Calculations on a neutral vacant Cl site (Va_Cl) in ClSbTe in P3m1 (periodic cell with 27 atoms) with r2SCAN+D3(BJ) yield a mean outward NN displacement Δr around the defect of -0.128 Å and a largest atomic shift in the host crystal of 0.249 Å.
Calculations on an ultrathin sheet of ordered W₀.₄Mo₀.₆S₀.₄Se₁.₆ with r2SCAN+D3(BJ)-ATM yield an EA of 3.9 eV.
With HSE06, we obtain for Se incorporated on the Cl sublattice (Se_Cl) (site 2 of 2) in ordered AgCl₀.₇₅Br₀.₂₅ in I4̄2m (1/12 substitution) (remark: doubtful) a total magnetic moment per cell of 1 Bohr magnetons and a maximum atom-resolved spin moment of 0.366 Bohr magnetons.
Calculations on a (101̄0) slab of MgNY₃ in R3̄c (7.9 Å slab) with HSE06 yield an E_vac − EF of 2.8 eV.
With vdW-DF-C09, we obtain for a (112̄0) slab of CoFe₂Mn in P6̄m2 (6.1 Å slab) (remark: doubtful) a magnetization M of 1.2 μ_B/atom.
With HSE06, we obtain for Ag incorporated on the Ca sublattice (Ag_Ca) in AlCaLiN₂ in P2₁/c (1/8 substitution) a unit-cell edge length a of 5.766 Å, a lattice constant b of 6.814 Å, a c-axis lattice parameter of 5.750 Å, a ⟨dNN⟩ (dopant site, 12-fold coordination) of 2.719 Å and a relative variation of the volume per atom of -0.410 %.
Calculations on a (010) film of TaW3 (about 9 Å thick ({110} on the underlying cubic axes), with Nb for the outermost Ta) with PBEsol yield a mean NN distance of 2.691 Å, a vertical height h between the lowest and highest atoms of 6.807 Å and a substituent–host nearest-neighbor distance in the film of 2.743 Å.
With PBEsol, we obtain for P incorporated on the O sublattice (P_O) in fluorite O₂Pu (dopant: P, 6.25%) a unit-cell edge length a of 5.382 Å, a ⟨dNN⟩ (dopant site, 4-fold coordination) of 2.444 Å and a relative variation of the volume per atom of 3.831 %.